Simulation summary

amorphous In-Ga-Zn-O (In:Ga:Zn = 4:1:1), In atom (bonded to 6 O; 3.85 Å from the defect) at an O vacancy (charge 0; the missing O was bonded to 4 In; nearest metals In at 1.9 Å, In at 2.2 Å, In at 2.3 Å, In at 2.7 Å and In at 3.9 Å) | r²SCAN (remark: not checked against measurements; a learned potential made the glass; with the core hole its sign may differ) | initial-state ΔBE(In 1s) vs. the In mean in the defect-free film -0.22 eV | initial-state chemical shift of the In 1s XPS binding energy from the same atom's defect-free value 0.06 eV
glassy InGaZnO$_4$, In atom (bonded to 6 O; 3.74 Å from the defect) at an O vacancy holding one H (charge -1; as H on metal; the missing O was bonded to 3 In and 1 Zn; nearest metals In at 2.1 Å, In at 2.1 Å, In at 2.4 Å, Zn at 2.4 Å and Zn at 3.0 Å) | r²SCAN (remark: not checked against measurements; a learned potential made the glass; it may ionize in a larger cell; metals trap two of the electrons, and in HSE06 such forms are almost never as stable as charge +1; without the cell's charged background, about 0.2 eV higher per unit of positive charge; with the core hole its sign may differ) | initial-state ΔBE(In 1s) vs. the In mean in the defect-free film 0.28 eV | initial-state chemical shift of the In 1s XPS binding energy from the same atom's defect-free value -0.03 eV
amorphous In-Zn mixed oxide with a molar In-to-Zn ratio of 5:1, In atom (bonded to 6 O; 2.34 Å from the defect) at an O vacancy (charge +2; the missing O was bonded to 4 In; nearest metals In at 2.3 Å, In at 2.7 Å, In at 2.7 Å, In at 2.8 Å and In at 3.4 Å) | r²SCAN (remark: not checked against measurements; a learned potential made the glass; without the cell's charged background, about 0.2 eV higher per unit of positive charge; with the core hole its sign may differ) | initial-state ΔBE(In 1s) vs. the In mean in the defect-free film 0.39 eV | initial-state chemical shift of the In 1s XPS binding energy from the same atom's defect-free value -0.18 eV
amorphous In-Ga mixed oxide with a molar In-to-Ga ratio of 2:1, In atom (bonded to 7 O; to 6 O without the defect; 3.65 Å from the defect) at interstitial H (charge -1; as a hydroxyl; nearest metals In at 2.6 Å, In at 2.6 Å, In at 2.8 Å, In at 2.9 Å and In at 3.3 Å) | r²SCAN (remark: not checked against measurements; a learned potential made the glass; metals trap two of the electrons, and in HSE06 such forms are almost never as stable as charge +1; without the cell's charged background, about 0.2 eV higher per unit of positive charge; with the core hole its sign may differ) | initial-state ΔBE(In 1s) vs. the In mean in the defect-free film -0.34 eV | initial-state chemical shift of the In 1s XPS binding energy from the same atom's defect-free value 0.14 eV